First-principles data

N at an interstitial site in Pt2Si (I4/mmm) was studied in r2SCAN (remark: another form has nearly the same energy), where its relaxation volume V_rel calculated with a supercell of 216 lattice sites equals 10.9 Å^3, its distance from the point-defect atom to the closest silicon atom equals 1.71 Å and its Q_Bader(N), defect atom equals -1.40 e. Ag incorporated on the W sublattice in 2H-WS2 was studied in HSE06 (remark: this charge state isn't settled), where its dNN(Ag–S) at q = -4 equals 2.51 Å and its displacement of Ag from the lattice site in charge state -4 equals 0.31 Å. As at an interstitial site in cubic SrTiO3 (Pm-3m) was studied in DD-RSH-CAM (remark: a lower state may be missing; an unsure finite-size correction; this method missed its lab check), where its charge-state transition level (5+/3+) referenced to the VBM equals 2.30 eV and its charge-state transition level (5+/3+) under the CBM equals 1.96 eV. substitutional Pd on the Ta site in amorphous TaN (site-averaged) was studied in PBEsol on r²SCAN geometries (remark: not checked against measurements; a learned potential made the glass; some hops differ from the host atom's; some hops end in hardly any well; only 2 sites gave a value; sites were chosen for an easy hop of the host's atom), where its vacancy-hop activation energy relative to Ta self-diffusion (migration barrier difference minus binding energy) equals -1.74 eV. Within rev-vdW-DF2, gaseous Cl5Sb in the saturated vapor over solid Sb2Cl10 (SMILES [Cl][Sb-]1([Cl])([Cl])([Cl])[Cl+][Sb-]([Cl])([Cl])([Cl])([Cl])[Cl+]1) (molecular crystal, SG P21/c, 4 f.u./primitive cell) (remark: this method missed its lab check on differences between like compounds; melting and decomposition are ignored; this functional's sublimation energies depend on the pseudopotentials) is found to have a mole fraction at the temperature giving a vapor pressure of 1 Torr of 1. interfacial Al at coincident Cu(111)/w-AlN(000-1) (N-terminated) (solute in place of Cu, 0.8 Å away from the interface plane, areal density one solute per 0.72 nm², 13:9 cell matching, rotation angle 13.9°, AlN in-plane strains of -2.2% and -2.2%) was studied in r2SCAN (remark: not checked against measurements; an idealized interface, with no sites tried inside the AlN), where its energy of the segregated solute minus that of the solute on a substitutional site in bulk Cu equals -0.94 eV. An O atom (bonded to 1 In and 2 Ga; 2.05 Å from the defect) at interstitial H (charge +1; as a hydroxyl; nearest metals Ga at 2.4 Å, Zn at 2.5 Å, Ga at 2.5 Å, Ga at 2.8 Å and In at 2.9 Å) in amorphous oxide with a metal composition of In:Ga:Zn = 2:2:1 was studied in LAK on r²SCAN geometries (remark: such values missed their lab check; a learned potential made the glass; includes a lasting rearrangement of the glass), where its C_Q (e²qQ/h) of ¹⁷O equals 4.75 MHz. Within PW6B95-D3(BJ)//ωB97X-D3(BJ), the gas-phase proton-transfer reaction TaI5 + N2H4 → Ta(NH2NH)I4 + HI (remark: the same calculation in ωB97M-V missed its lab check on transition metals' reaction enthalpies) is found to have a ΔrH(298 K) of -27.4 kJ/mol. Within rev-vdW-DF2//r²SCAN+rVV10, the reaction 1/2 Br2(g) → Br(surface) on Au(100) + 5.9 Br/nm² (adsorbed on the bare surface) (lateral cell area of 1.34 nm²) (remark: r2SCAN+rVV10 missed its lab check) is found to have an average reaction energy from zero to this coverage of -1.21 eV and a mean differential reaction energy over the coverage step from 3.0 per nm² to this coverage of -1.14 eV. Within ωB97M-V//ωB97X-D3(BJ), gaseous SnCl3(NMe2) (name: trichloro(dimethylamido)tin) is found to have a cation relaxation energy (E_relaxed − E_neutral geometry) of -0.68 eV and a ΔE for anion relaxation from the neutral equilibrium structure of -1.42 eV. Diffusion of interstitial Ta in ferroelectric orthorhombic HfO2 (path: the lowest for long-range travel along one line, charge +2) was studied in PBEsol (remark: depends on the cell's size; a rival form or path lies close; the supercell may bias an open shell's anisotropy; not checked against measurements), where its dE_m/dε for in-plane biaxial strain, (001) plane (ε > 0 in tension) equals -110 meV/% and its strain derivative of the migration barrier for uniaxial stress along [100] (tensile strain positive) equals -96 meV/%. The etch step (*O)SiF3 + NH3(g) → *OH + SiF3(NH2)(g) (NH3 breaking the last Si-O back bond; once the site has reacted with 2 HF) on hydroxylated α-cristobalite SiO2(101) (4.9 OH/nm², single silanols) (periodic slab with a lateral area of 1.63 nm²) was studied in r²SCAN+rVV10 (remark: not checked against measurements), where its adsorption energy ΔE_ads of the unreacted species (more negative = more strongly bound) equals -0.97 eV, its ΔE_rxn with reactants and products at infinite separation equals 0.66 eV, its ΔE on going from isolated reactants to isolated products at the preferred site among those tested equals 0.58 eV, its reaction energy ΔEr (free reactants to adsorbed products, desorption excluded) equals -0.10 eV and its E_des of the gaseous product equals 0.76 eV. Within ωB97X-D3(BJ), gaseous SO2H2⁺ (doublet, cation of: dihydridodioxosulfur) (remark: the ion is at best metastable) is found to have a shortest S–O bond length (central atom to ligand) of 1.403 Å, a longest S–O distance from the central atom to a ligand of 1.549 Å, a S–H distance (center to ligand) of 1.370 Å, a θ(H–S–H) of 105 °, a H-S-O bond angle (min.) of 96 ° and a widest H–S–O angle of 116 °. the second intermediate in the aqueous cleavage of the Nb-O bond of NbO(OH)2-ONbO(OH)2 (a cluster model of Nb2O5) by H2O2 (keeping its O-O bond) (3 further explicit waters, etchant at 1 mol/L, a path on which the metal first binds the new group; at this point: with the bond whole and a new group other than water on the metal) was studied in B3LYP-D4/C-PCM, where its Nb–O distance to the leaving group equals 2.072 Å. Within HISS + one-dimensional multiphonon theory with HSE06 coupling, Zn on a lattice site in Si (net spin moment: 1 μB for charge -1, 0 μB for charge -2) (remark: this level is far from its measurements; other routes probably dominate; such values missed their lab check badly, and real capture can be far faster) is found to have a σn(T = 300 K) for direct multiphonon capture of an electron at a defect of charge -1 of 1.8e-19 cm². Within ωB97M-V/SMD//B3LYP-D4, the conversion of HF + Ti(OH)3(OTi(OH)3) to TiF(OH)3 + Ti(OH)4 in water (purely implicit solvation in pure water, undissociated molecules at 1 M) (remark: checked against only a few measurements; the continuum hydrates HF too weakly) is found to have a ΔrG(25 °C) of -37.7 kJ/mol and an Eel(products) − Eel(reactants) of -18.0 kJ/mol. Vacancy-assisted Ag migration in TaC (Fm-3m) (substituting for Ta, as a complex with a vacant Ta site) was studied in PBEsol on r²SCAN geometries (remark: not checked against measurements), where its solute–vacancy binding enthalpy at 0 K (positive when the pair is bound) equals -0.11 eV. Within PBEsol, Ru at the coincidence interface of Cu(111) with Ti-terminated TiN(111) (one solute atom per 0.66 nm², matched at 4:3 surface cells, rotated by 30°, TiN strained by -2.4% and -2.4%) (remark: not checked against measurements; an idealized interface, with no sites tried inside the TiN) is found to have a segregation energy at the most stable site, relative to a substitutional site in bulk Cu (negative = favorable segregation) of -0.92 eV. A Ga atom (bonded to 4 O; to 5 O without the defect; 2.09 Å from the defect) at an O vacancy holding one H (charge +1; as H on metal; the missing O was bonded to 1 In, 1 Ga and 2 Zn; nearest metals Zn at 2.1 Å, Ga at 2.1 Å, In at 2.1 Å, Zn at 2.3 Å and Zn at 3.3 Å) in non-crystalline InGaZnO4 was studied in LAK on r²SCAN geometries (remark: such values missed their lab check; a learned potential made the glass), where its ⁷¹Ga quadrupole coupling constant (C_Q) equals -22.8 MHz. Within r2SCAN, a freestanding 0.64 nm (0001) film of Ru (P63/mmc) (3 atomic layers thick, top surface covered by an ordered oxygen overlayer at 7.9 atoms nm⁻², T = 300 K, current ∥ [11-20]) (remark: not checked against measurements) is found to have a width-normalized ballistic conductance of 9.99 G₀/nm, a ballistic conductance per unit area of 1.21 ×10¹⁵ S/m², an area-normalized ballistic conductance relative to bulk of 0.830, a (σ/τ)/(σ/τ)_bulk at equal constant τ of 0.498 and a ballistic conductance normalised by that of the bare film for the same transport direction of 0.741. Within B2GP-PLYP-D3(BJ)//ωB97X-D3(BJ), the gas-phase dissociative ionization e⁻ + n-C3F7OCF=CF2 → n-C3F7⁺ + CF2CFO + 2 e⁻ (parent molecule: perfluoro(propyl vinyl ether)) (remark: this method's mean absolute error is over its lab check's limit) is found to have a thermodynamic threshold (T = 0 K) of 11.23 eV. Within ωB97M-V//ωB97X-D3(BJ), the gas-phase dissociative ionization e⁻ + Hguan → (CH3)2NC(NH)NCH(CH3)2 + iPr⁺ + 2 e⁻ (parent molecule: N,N'-diisopropyl-N'',N''-dimethylguanidine) is found to have a thermodynamic threshold (T = 0 K) of 10.57 eV. Br atom transfer from adsorbed SiBr3 to the Si-terminated TaSi2(10-12) surface, leaving SiBr2* was studied in harmonic transition-state theory on optB88-vdW//rev-vdW-DF2 (remark: the same calculation in rev-vdW-DF2 missed its lab check on barriers), where its log10 k_fwd (s⁻¹) at 200 °C equals 11.0, its log10 k_fwd (s⁻¹) at 300 °C equals 11.3, its log10 k_fwd (s⁻¹) at 400 °C equals 11.5 and its log10 of the reverse rate constant in s⁻¹ at 300 °C, per site at unit coverages equals 8.6. Within r²SCAN+rVV10 on rescaled rev-vdW-DF2 geometries, Ge in place of one N atom 2.4 Å below the N-terminated ε-TaN(10-11) surface (remark: the same calculation in rev-vdW-DF2 missed its lab check on pure metals) is found to have a substitution energy (Ge taken from solid Ge, N returned to gaseous NH3 minus 3/2 H2) of 6.14 eV and a segregation energy E_seg with respect to the same type of site at a depth of 4.8 Å (negative if this site is favoured) of -0.41 eV.